Calculated properties

formula & space group & case & functional & remark & result & measured \\
\hline
clinopyroxene magnesium metagermanate & C2/c & (001) surface, 10.3 Å film & vdW-DF & - & E$_{vac}$ − E$_{VBM}$ 6.57 eV & - \\
ordered Hf$_{0.5}$Ti$_{0.5}$Si & Pmc2$_1$ & - & MS2 & - & density of electronic states g(E) within roughly 0.4 eV on either side of the Fermi level 0.340 states/eV per atom & - \\
rock-salt rubidium chloride & - & - & DFT (PBEsol) & - & lattice constant a 6.544 Å & a = 6.57 Å (NaCl structure) \\
TiNb2CN2 & I4mm & neutral N vacancy (next to 2 Nb and 4 Ti), 30-atom cell, from the pure elements & PET-MAD-S 1.6 (machine-learned potential) & - & ΔE$_f$ 2.46 eV & - \\
SnSb$_2$Te$_4$ & R$\bar{3}$m & - & DFT-LDA & - & heat of formation -0.18 eV atom⁻¹ & formation enthalpy -143.6 kJ/mol (298 K, EMF measurements) \\
TiSiC2 & P63mc & (10-10) surface, 13.8 Å film & DFT (PBE) & - & theoretical bandgap 0.32 eV & - \\
NbTaO$_3$Se & P31m & - & PBE+D3(BJ) & - & density ρ 7.797 g/cm^3; mean distance to the closest neighbouring atom 2.151 Å; lattice constant a 5.302 Å; cell parameter along the c axis 10.52 Å; average distance between Ta and its 3 nearest neighbours 2.047 Å; average distance between Nb and its 3 nearest neighbours 2.134 Å & - \\
CdMnSeTe & R3m & (11-20) surface, 6.5 Å film & DFT (PBE) & not the ground state & theoretical bandgap 0.32 eV & - \\
AgCaP & P$\bar{6}$2m & (10$\bar{1}$0) surface, 6.0 Å film & DFT (PBEsol) & - & γ$_{surf}$ 1.16 J/m² & - \\
ordered Na$_{0.5}$Li$_{0.5}$TaO$_3$ & R3 & - & DFT (PBEsol) & - & V/N 12.0 Å³/atom & - \\
3R-calcium disilicide & R$\bar{3}$m & (10$\bar{1}$1) surface, 12.9 Å film & revPBE & - & workfunction 3.69 eV & - \\
MoP & P-6m2 & (11-20) surface, 8.0 Å film & DFT (PBE) & doubtful: it includes the strain energy of another functional's geometry & γ$_{surf}$ 2.48 J/m² & - \\